According to rev-vdW-DF2, EtCp adsorbed on Ru(10-15) has a nearest-neighbour C_ads–Ru_surf distance of 2.13 Å and a longest C-C bond length in the adsorbate of 1.53 Å.